1. gaseous SnMe3Cl, name: chlorotrimethyltin: binary-encounter-Bethe (BEB) theory on G0W0 levels//ωB97X-D3(BJ) (remark: this method missed its lab check) total electron-impact ionization cross section at the peak 17.3 Å²
2. gaseous CHBr3, name: tribromomethane: binary-encounter-Bethe (BEB) theory on G0W0 levels//ωB97X-D3(BJ) (remark: this method missed its lab check) total electron-impact ionization cross section at the peak 15.0 Å²